First-principles data

compound & case & method & remark & E$_{vac}$ − E$_{VBM}$ [eV] \\
\hline
Sc$_{2}$SeTe$_{2}$ & atomically thin sheet & DFT-PBE & doubtful & 5.34 \\
WMoSe4 & sheet, -1.2% biaxial strain in its plane & DFT-PBE & - & 5.12 \\